According to r²SCAN+rVV10, Fr4BrCl3 (space group Cmmm) has a mean atoms-in-molecules (AIM) charge on Fr of 0.86 e, a mean atoms-in-molecules (AIM) charge on Br of -0.84 e and a mean atoms-in-molecules (AIM) charge on Cl of -0.87 e.
According to r²SCAN, the rubidium copper sulfide RbCu₃S₂ (space group C2/m, monoclinic) has a mean atoms-in-molecules (AIM) charge on Rb of 0.80 e, a mean atoms-in-molecules (AIM) charge on Cu of 0.38 e and a mean atoms-in-molecules (AIM) charge on S of -0.97 e.
According to r²SCAN, the Zr-Co-Sn compound Zr₂Co₃Sn₂ (space group R3m, rhombohedral) has a mean atoms-in-molecules (AIM) charge on Zr of 1.47 e, a mean atoms-in-molecules (AIM) charge on Co of -0.77 e and a mean atoms-in-molecules (AIM) charge on Sn of -0.31 e.
According to r²SCAN, the indium aluminum arsenide InAl₃As₄ (space group P-43m, cubic) has a mean atoms-in-molecules (AIM) charge on In of 0.83 e, a mean atoms-in-molecules (AIM) charge on Al of 2.07 e and a mean atoms-in-molecules (AIM) charge on As of -1.76 e.
At the r²SCAN+rVV10 level, the rubidium lead hafnium sulfide Rb₂PbHfS₄ (space group C2/c, monoclinic) shows a mean atoms-in-molecules (AIM) charge on Rb of 0.80 e, a mean atoms-in-molecules (AIM) charge on Pb of 1.06 e, a mean atoms-in-molecules (AIM) charge on Hf of 2.26 e and a mean atoms-in-molecules (AIM) charge on S of -1.23 e.
At the r²SCAN level, the magnesium rhodium boride MgRh₃B (space group Imm2, orthorhombic) shows a mean atoms-in-molecules (AIM) charge on Mg of 1.60 e, a mean atoms-in-molecules (AIM) charge on Rh of -0.58 e and a mean atoms-in-molecules (AIM) charge on B of 0.13 e.
According to r²SCAN, double perovskite Sr₂LuBiO₆ has a mean atoms-in-molecules (AIM) charge on Sr of 1.62 e, a mean atoms-in-molecules (AIM) charge on Lu of 2.19 e, a mean atoms-in-molecules (AIM) charge on Bi of 2.59 e and a mean atoms-in-molecules (AIM) charge on O of -1.34 e.
According to r²SCAN, the Mg-Zn-Ga compound Mg₅ZnGa (space group P4/mmm, tetragonal) has a mean atoms-in-molecules (AIM) charge on Mg of 1.05 e, a mean atoms-in-molecules (AIM) charge on Zn of -2.76 e and a mean atoms-in-molecules (AIM) charge on Ga of -2.47 e.
At the r²SCAN level, CaLaMgAl (space group F-43m) shows a mean atoms-in-molecules (AIM) charge on Ca of 1.27 e, a mean atoms-in-molecules (AIM) charge on La of 0.88 e, a mean atoms-in-molecules (AIM) charge on Mg of -0.22 e and a mean atoms-in-molecules (AIM) charge on Al of -1.93 e.
At the r²SCAN level, the lanthanum palladium platinum antimonide La₂PdPt₃Sb₄ (space group P-4m2, tetragonal) shows a mean atoms-in-molecules (AIM) charge on La of 1.65 e, a mean atoms-in-molecules (AIM) charge on Pd of -0.61 e, a mean atoms-in-molecules (AIM) charge on Pt of -1.18 e and a mean atoms-in-molecules (AIM) charge on Sb of 0.21 e.
According to r²SCAN, the calcium platinum germanide Ca₂PtGe₃ (space group Fmmm, orthorhombic) has a mean atoms-in-molecules (AIM) charge on Ca of 1.44 e, a mean atoms-in-molecules (AIM) charge on Pt of -1.36 e and a mean atoms-in-molecules (AIM) charge on Ge of -0.51 e.
According to r²SCAN, Rh(Se₂O₅)(SeO₄) (space group Cc, monoclinic) has a mean atoms-in-molecules (AIM) charge on Rh of 1.75 e, a mean atoms-in-molecules (AIM) charge on Se of 2.37 e and a mean atoms-in-molecules (AIM) charge on O of -0.99 e.
At the r²SCAN+rVV10 level, the cesium cerium scandium sulfide Cs₂Ce₂ScS₆ (space group C2/m, monoclinic) shows a mean atoms-in-molecules (AIM) charge on Cs of 0.82 e, a mean atoms-in-molecules (AIM) charge on Ce of 1.95 e, a mean atoms-in-molecules (AIM) charge on Sc of 1.89 e and a mean atoms-in-molecules (AIM) charge on S of -1.24 e.
According to r²SCAN+U, the rubidium cerium copper fluoride Rb₂CeCu₃F₁₂ (space group R-3m, rhombohedral) has a mean atoms-in-molecules (AIM) charge on Rb of 0.94 e, a mean atoms-in-molecules (AIM) charge on Ce of 2.63 e, a mean atoms-in-molecules (AIM) charge on Cu of 1.45 e and a mean atoms-in-molecules (AIM) charge on F of -0.74 e.
At the r²SCAN level, the Ca-Ir-Ga compound Ca₃Ir₂Ga₄ (space group C2/m, monoclinic) shows a mean atoms-in-molecules (AIM) charge on Ca of 1.38 e, a mean atoms-in-molecules (AIM) charge on Ir of -1.77 e and a mean atoms-in-molecules (AIM) charge on Ga of -0.15 e.
At the r²SCAN+rVV10 level, C₁₄H₁₄CdCl₂N₂O (space group P-1, triclinic) shows a mean atoms-in-molecules (AIM) charge on N of -1.36 e, a mean atoms-in-molecules (AIM) charge on H of 0.08 e, a mean atoms-in-molecules (AIM) charge on Cd of 1.16 e, a mean atoms-in-molecules (AIM) charge on C of 0.21 e, a mean atoms-in-molecules (AIM) charge on O of -1.17 e and a mean atoms-in-molecules (AIM) charge on Cl of -0.67 e.